Computed values

crystal  method  remark  result
R-3m BaGeF6(01-12) on R-3m LaSb5O12(10-14)  r2SCAN+rVV10  -  work of separation 0.666 J/m2; closest atomic contact across the interface 2.26 angstrom; interface dipole -1.21 eV
hexagonal Pd2Ge(10-11) on an orthorhombic PtGe2(010) substrate  r2SCAN+rVV10  -  work of separation 2.30 J/m2; closest atomic contact across the interface 2.49 angstrom; contact potential difference -0.102 eV
orthorhombic PbZrO3(001) on a cubic SnF3(100) substrate  r2SCAN+rVV10  -  work of separation 0.967 J/m2; closest atomic contact across the interface 2.05 angstrom; interface dipole -2.30 eV
cubic YSe(100) on a cubic GaSb(110) substrate, fit 2  r2SCAN+rVV10  this method failed a lab check: work of separation  work of separation 0.960 J/m2
orthorhombic Co2Si(001) on a cubic ZrC(100) substrate  r2SCAN+rVV10  -  work of separation 2.56 J/m2; closest atomic contact across the interface 1.83 angstrom; contact potential difference 0.588 eV
cubic TiPtSn(110) on an orthorhombic InOF(101) substrate  r2SCAN+rVV10  -  work of separation 2.01 J/m2; closest atomic contact across the interface 1.81 angstrom; interface dipole -0.361 eV
tetragonal MoSi2(110) on a hexagonal WSe2(0001) substrate  r2SCAN+rVV10  this method failed a lab check: work of separation  work of separation 0.554 J/m2
L21 Co2MnAl(111) on a hexagonal Ta3AlC2(0001) substrate  r2SCAN+rVV10  -  work of separation 4.70 J/m2; closest atomic contact across the interface 2.33 angstrom; contact potential difference 0.0730 eV
rhombohedral NaScO2(0001) on a cubic AlAs(110) substrate  r2SCAN+rVV10  -  work of separation 0.375 J/m2; closest atomic contact across the interface 2.89 angstrom; interface dipole -2.10 eV
CrB-type NiB(010) on a perovskite SrBiO3(010) substrate  r2SCAN+rVV10  this method failed a lab check: work of separation  work of separation 1.79 J/m2
cubic BaMoO3(111) on a rhombohedral MgPdF6(0001) substrate  r2SCAN+rVV10  this method failed a lab check: work of separation  work of separation 5.77 J/m2
orthorhombic SrZrO3(010) on a monoclinic Ga2O3(100) substrate  r2SCAN+rVV10  -  work of separation 1.96 J/m2; closest atomic contact across the interface 1.99 angstrom; interface dipole -1.45 eV
I41/amd Mo2N(001) on P-4m2 CdZnTe2(001) [zincblende (100)], fit 3  r2SCAN+rVV10  this method failed a lab check: work of separation  work of separation 1.58 J/m2
tetragonal TiAl(001) on a trirutile Bi2MgO6(100) substrate, fit 3  r2SCAN+rVV10  this method failed a lab check: work of separation  work of separation 7.60 J/m2
InSe(0001) [P63/mmc] on a cubic Tl2PtCl6(111) substrate  r2SCAN+rVV10  -  work of separation 0.259 J/m2; closest atomic contact across the interface 3.41 angstrom; interface dipole -0.146 eV
cubic La2O3(110) on a cubic ZnGa2O4(110) substrate  r2SCAN+rVV10  -  work of separation 1.36 J/m2; closest atomic contact across the interface 1.86 angstrom; interface dipole -2.18 eV